{"formula": "rhombohedral PdF3", "sg": "R-3", "xc": "r2SCAN meta-GGA", "decomposition energy per F2 released [eV per molecule]": 3.39, "mass of F2 liberated in step 1 per unit mass of starting material [%]": 11.6}
{"formula": "tetragonal CsAgF5", "sg": "P4/mmm", "xc": "r2SCAN meta-GGA", "decomposition energy per F2 released [eV per molecule]": 0.61, "mass of F2 liberated in step 1 per unit mass of starting material [%]": 5.7}